First-principles data

formula, space group, case, method, remark, result
4H-silicon carbide, -, "Be-for-Si substitution (Be_{Si}), 4H polytype, charge -1, Cs symmetry, local vibrational mode: the highest of 3, in a phonon gap", r2SCAN meta-GGA, -, "share of the mode's kinetic energy (on a C 1.83 Å from the defect's Be, the higher in share of 2 such) 0.34; share of the mode's kinetic energy (on the defect's Be) 0.31; share of the mode's kinetic energy (on a C 1.83 Å from the defect's Be, the lower in share of 2 such) 0.17; angle of the motion from the c axis (for the defect's Be) 34 degrees"
cubic boron arsenide, -, "interstitial H atom neighboring a C-for-As substitution (H_{i}–C_{As}), charge -1, C3v symmetry, local vibrational mode: the 6th highest of 7 found about its light atoms, in a phonon gap", r2SCAN meta-GGA, further local modes may be missing, "share of the mode's kinetic energy (on the defect's C) 0.70; share of the mode's kinetic energy (on a B 1.21 Å from the defect's H) 0.06; share of the mode's kinetic energy (on a B 1.64 Å from the defect's C, the highest in share of 3 such) 0.03; share of the mode's kinetic energy (on a B 1.64 Å from the defect's C, the 2nd highest in share of 3 such) 0.03; share of the mode's kinetic energy (on a B 1.64 Å from the defect's C, the 3rd highest in share of 3 such) 0.03; angle of the motion from a ⟨111⟩ direction (for the defect's C) 1 degrees"
tungstenite (tungsten disulfide), "P6_3/mmc, no. 194", "S vacancy neighboring a N-for-S substitution (V_{S}–N_{S}), 2H polytype, at the measured lattice, charge -1, C1 symmetry, local vibrational mode: the highest of 4, mainly a stretch of W-N", r2SCAN meta-GGA, -, share of the mode's kinetic energy (on the defect's N) 0.93; share of the mode's kinetic energy (on a W 2.02 Å from the defect's N) 0.03; angle of the motion from the c axis (for the defect's N) 44 degrees
zincite (zinc oxide), -, "N-for-O substitution neighboring a Ga-for-Zn substitution (N_{O}–Ga_{Zn}), charge 0, Cs symmetry, local vibrational mode: the 3rd highest of 4, mainly a stretch of Zn-N", r2SCAN meta-GGA, may lie within the host's longitudinal optical band, share of the mode's kinetic energy (on the defect's N) 0.75; share of the mode's kinetic energy (on a Zn 1.95 Å from the defect's N) 0.04; angle of the motion from the c axis (for the defect's N) 17 degrees